First-principles data

With DFT (r2SCAN), we obtain for ZrAuAl (No. 216) (+2% biaxial strain in the (001) plane, other dimensions held) an average nearest-neighbor distance of 2.760 Å, a minimum first-shell coordination distance d_min of Au of 2.760 Å and a largest Au–ligand distance in the first coordination shell of 2.760 Å. Calculations on Pt2CuAl5 (No. 6) (on the lattice of Ni2CuAl5) with DFT (r2SCAN) yield an average nearest-neighbor distance of 2.519 Å and an average Pt-site bond length (12 nearest neighbors) of 2.684 Å.